Calculated properties

When the (111) Cs$_{2}$PoI$_{6}$ surface (Fm$\bar{3}$m) (13.5 Å film) is calculated with DFT-HSE06, the electron affinity (EA) is 3.86 eV.
When a neutral Sb vacancy (VSb) in CdSb$_{2}$O$_{6}$ (P$\bar{3}$1m) (27-atom cell, from the pure elements) is calculated with DFT-PBEsol, the formation enthalpy is 12.78 eV.
We ran DFT-HSE06 on the (101) Lu$_{2}$MoO$_{6}$ surface (I$\bar{4}$2m) (3.9 Å film) and found that its calculated direct gap E$_{g}$,dir is 5.257 eV.
When a neutral Sc vacancy (VSc) (site 2 of 2) in LiSc$_{2}$NbO$_{6}$ (R3) (40-atom cell) is calculated with B3PW91, the calculated widest band gap in the vicinity of the Fermi level is 2.730 eV, the calculated HOMO-LUMO gap is 2.497 eV, the net spin magnetization integrated over the cell is 3 Bohr magnetons and the maximum local spin moment is 0.716 Bohr magnetons.